First-principles data

Q: What does HSE06 give for a Si dangling bond (backed by three O) with added H near the interface of SiO2 on Si(001) (model 2) (2.6 Å into the amorphous SiO2 from interface 1) (remark: one site in one model; its depth differs with its charge; a lower structure may be missing; this method missed its lab check)?
A: The binding energy (positive if bound) relative to interstitial H 5.3 Å into the amorphous SiO2 (Fermi level at the VBM of Si) is 2.86 eV.

Q: What does r²SCAN give for an N dangling bond (backed by two Si) with added H near the interface of nitrided SiO2 on Si0.75Ge0.25(110) strained to Si (0.2 Å into the Si0.75Ge0.25 from interface 2) (remark: one site in one model; the defect moves or rebonds away from this site; a lower structure may be missing; the same calculation in HSE06 missed its lab check)?
A: The binding energy (positive if bound) relative to interstitial H 5.3 Å into the amorphous SiO2 (Fermi level at the VBM of Si0.75Ge0.25) is 2.07 eV, the binding energy (positive if bound) relative to interstitial H 5.3 Å into the amorphous SiO2 (Fermi level at mid-gap of Si0.75Ge0.25) is 2.48 eV and the binding energy (positive if bound) relative to interstitial H 5.3 Å into the amorphous SiO2 (Fermi level at the CBM of Si0.75Ge0.25) is 2.21 eV.